r2SCAN, Reuss's bound at 300 K predicts that Ca2ZrTiSi2O10 (space group P-1) has a BR (300 K, r2SCAN) of 113.8 GPa.

r2SCAN, Reuss's bound at 300 K gives V5B6 (space group Cmmm) a BR (300 K, r2SCAN) of 278.1 GPa.